| crystal | space group | theory | result |
|---|---|---|---|
| PtI₂Br | C2/c | r²SCAN | theoretical band gap 0.4 eV |
| Mn₂CaNP | Cmcm | PET-OMat-S (machine-learned potential) | incompressibility 131 GPa |